NiPS(100) surface in No. 198; RPBE; adsorption energy of atomic oxygen at the GGA-RPBE level 0.28 eV
PdAsSe(100) surface in No. 198; RPBE; adsorption energy of atomic oxygen at the GGA-RPBE level 1.38 eV; DFT-RPBE OOH adsorption energy 3.75 eV; ΔE(*O) − ΔE(*OOH) (GGA-RPBE) -2.37 eV
LuIr2B2(111) surface in No. 70; RPBE; adsorption energy of atomic oxygen at the GGA-RPBE level -1.49 eV
Pd4Tl(121) surface in No. 87; RPBE; adsorption energy of atomic oxygen at the GGA-RPBE level 1.76 eV; DFT-RPBE OH adsorption energy 0.86 eV; ΔE(*O) − ΔE(*OH) (GGA-RPBE) 0.90 eV
PdPtAg(013) surface in No. 44; RPBE; adsorption energy of atomic oxygen at the GGA-RPBE level 1.14 eV; DFT-RPBE OH adsorption energy 0.77 eV; ΔE(*O) − ΔE(*OH) (GGA-RPBE) 0.37 eV
Pd8P(151) surface in No. 65; RPBE; adsorption energy of atomic oxygen at the GGA-RPBE level 0.82 eV; adsorption energy of atomic sulfur at the GGA-RPBE level -1.30 eV; DFT-RPBE ΔΔE_ads(O − S) 2.12 eV
Pd4Se(010) surface in No. 63; RPBE; adsorption energy of atomic oxygen at the GGA-RPBE level 2.25 eV; DFT-RPBE OOH adsorption energy 4.68 eV; ΔE(*O) − ΔE(*OOH) (GGA-RPBE) -2.43 eV
NiSi2 in Fm-3m, (111) surface; RPBE; adsorption energy of atomic oxygen at the GGA-RPBE level 0.39 eV
Ba2AuAl(100) surface in No. 11; RPBE; adsorption energy of atomic oxygen at the GGA-RPBE level -2.28 eV
IrTe2(20-1) surface in No. 12; RPBE; adsorption energy of atomic oxygen at the GGA-RPBE level 1.39 eV
TmPt3(111) surface in No. 221; RPBE; adsorption energy of atomic oxygen at the GGA-RPBE level 0.52 eV; DFT-RPBE CO adsorption energy -1.62 eV; ΔE(*O) − ΔE(*CO) (GGA-RPBE) 2.14 eV
ScW3N6(0001) surface in No. 193; RPBE; adsorption energy of atomic oxygen at the GGA-RPBE level 1.43 eV